Simulation summary

| formula | symmetry | case | theory | result |
|---|---|---|---|---|
| CuFeBr2I2 | P1 | - | DFT (PBEsol) | Voigt–Reuss–Hill shear modulus 6.45 GPa; Hill Young's modulus E$_{H}$ 15.50 GPa; largest atomic spin magnetic moment 3.468 Bohr magnetons; Hill-averaged Poisson ratio 0.200; longitudinal wave speed c$_{L}$ in a polycrystal 1.912 km/s; transverse elastic wave velocity in the polycrystal 1.170 km/s |
| GaSc2N3 | Cmcm | +3% biaxial strain in the (100) plane | PET-OMAD-S+D3(BJ) (machine-learned potential) | volume per atom 13 Å3/atom |